Calculated properties

Calculations on Fe₂PtCu [I4/mmm] with r2SCAN meta-GGA yield a DOS(EF) of 0.57 per eV per atom. With r2SCAN+rVV10, we obtain for Na₄ErY₃Se₈ [R3̄m] a conduction-band effective mass of 0.56 m0.